Calculated properties

Fm-3m LiI(100)/F-43m ZnTe(100)
functional: r2SCAN+rVV10
W_sep: 0.451 J m-2
shortest nearest-neighbor distance across the interface: 2.88 Å
interfacial dipole: -0.750 eV

Fm-3m Al(110)/Pm-3m TlBr(110), lattice match 3
functional: r2SCAN+rVV10
remark: this method failed a lab check: work of separation
W_sep: 0.510 J m-2

P63/mmc WS2(0001) on Pbam Ca2SnO4(010)
functional: r2SCAN+rVV10
W_sep: 0.533 J m-2
shortest nearest-neighbor distance across the interface: 3.13 Å
interfacial dipole: 0.567 eV

Pmc21 AlGaN2(100) [wurtzite (11-20)] on Cm ScAl3N4(010) [wurtzite (11-20)]
functional: r2SCAN+rVV10
W_sep: 4.70 J m-2
shortest nearest-neighbor distance across the interface: 1.87 Å
interfacial dipole: 0.960 eV